Simulation summary

ZnAlInTiO6 (No. 146)
functional: r²SCAN
average high-frequency dielectric constant: 4.531
long-wavelength refractive index n_∞ averaged over polarisation directions: 2.129
n_e − n_o: -0.129

GaAl2BP4 (No. 160)
functional: r²SCAN
remark: doubtful
average high-frequency dielectric constant: 8.636
long-wavelength refractive index n_∞ averaged over polarisation directions: 2.939